DFT results

Calculations on solute W atoms in CuAl₂ [I4/mcm] (rich limits set by the pure elements or spontaneous vacancies, ignoring other compounds) with optB86b-vdW on r2SCAN geometries (remark: the same calculation in r2SCAN missed its lab check) yield a Cu-rich equilibrium activation enthalpy of diffusion via V_Al, with its most stable site as the zero of energy of 2.03 eV and an equilibrium activation energy Q for diffusion via Al vacancies in the Al-rich limit, measured from its lowest-energy site of 2.47 eV.